DFT results

formula; space group; theory; RI (long-wavelength limit); clamped-ion dielectric permittivity ε(∞); index of refraction at 589 nm; long-wavelength birefringence; birefringence Δn at 589 nm; direct absorption onset at α = 1 μm⁻¹ [eV]
FrLiTe; P4/nmm; r²SCAN shifted to the HSE06 gap + SOC; 2.21; 4.89; 2.39; 0.020; 0.035; 2.55